crystal & space group & system & theory & remark & result \\
\hline
In4CdAs4S & R3m & - & DFT-PBE & - & calculated bandgap energy 0.00 eV \\
MgI2 (magnesium diiodide) & P42/nmc & - & r²SCAN+D3(BJ) & - & elastic stiffness c33 14.25 GPa; elastic stiffness c44 6.53 GPa; Poisson's ratio (Voigt–Reuss–Hill average) 0.297 \\
ordered Hf0.5Zr0.5N & Pmma & -1.2% biaxial strain in the (010) plane & DFT-r2SCAN & - & cell parameter a 5.387 Å; lattice parameter b 3.181 Å; length of lattice vector c 5.408 Å; D_calc 10.67 g/cm³; average nearest-neighbor distance ⟨dNN⟩ 2.248 Å; min. Zr–1NN distance 2.250 Å \\
ordered Sr0.5Ca0.5Mg2Bi2 & P2/m & - & DFT-PBE & doubtful: it includes the strain energy of another functional's geometry & formation enthalpy -0.54 eV atom⁻¹ \\